According to r²SCAN, AlFe4SiV2 (space group R-3m) (NSP calculation) has a bulk modulus K of 255 GPa.
According to GGA-PBE, C5Mo2Ti3 (space group R-3m) has a bulk modulus K of 288 GPa.
According to r²SCAN+rVV10, HP-rubidium triborate has a bulk modulus K of 75 GPa.
At the GGA-PBE level, AuGaHf (space group P-6m2) shows a bulk modulus K of 126 GPa.
At the r²SCAN level, perovskite lutetium nickelate (space group Pnma) shows a bulk modulus K of 208 GPa.
According to r²SCAN, N2ScZr (space group P4/mmm) has a bulk modulus K of 242 GPa.
According to r²SCAN, InIr3S5 (space group Pmn21) has a bulk modulus K of 142 GPa.
At the r²SCAN level, NiPd3 (space group R-3m) shows a bulk modulus K of 182 GPa.
According to r²SCAN, B6C5W8 (space group R-3m) has a bulk modulus K of 367 GPa.
At the r²SCAN level, BaY2CuO5 (space group Pnma) shows a bulk modulus K of 132 GPa.
According to r²SCAN+rVV10, AuRbS (space group Cmcm) has a bulk modulus K of 21 GPa.
According to r²SCAN, AlGdNi (space group P-62m) has a bulk modulus K of 94 GPa.
At the r²SCAN level, Au4MgPt (space group Cmmm) shows a bulk modulus K of 151 GPa.
According to GGA-PBE, Li2BO (space group P-3m1) has a bulk modulus K of 112 GPa.
According to GGA-PBE, Si3Y3Zr2 (space group P63/mcm) has a bulk modulus K of 90 GPa.
According to r²SCAN, CaEr2O4 (space group Fd-3m) has a bulk modulus K of 128 GPa.
At the GGA-PBE level, ordered Zr0.2Ti0.8N (space group C2/m) shows a bulk modulus K of 261 GPa.
At the r²SCAN level, Ba2AuInO4 (space group P4/mmm) shows a bulk modulus K of 94 GPa.
According to r²SCAN, InPt5Si (space group P4/mmm) has a bulk modulus K of 221 GPa.
At the GGA-PBE level, gadolinium fluorosulfide (space group P4/nmm) shows a bulk modulus K of 100 GPa.
At the r²SCAN level, Heusler Co2FeGe (space group Fm-3m) shows a bulk modulus K of 212 GPa.
At the r²SCAN level, MoN2V (space group P63/mmc) shows a bulk modulus K of 294 GPa.
According to r²SCAN+rVV10, Au2F15Sc3 (space group Cmmm) has a bulk modulus K of 44 GPa.
At the r²SCAN level, CaCuP (space group P63/mmc) shows a bulk modulus K of 81 GPa.